Computed values

Within ωB97X-D3(BJ), gaseous PbO (name: lead monoxide) is found to have a R_Pb–O of 1.893 Å.

gaseous PbOF (name: fluorooxolead) was studied in ωB97X-D3(BJ), where its R_Pb–O equals 2.103 Å, its R_Pb–F equals 2.040 Å and its θ_F-Pb-O equals 94 deg.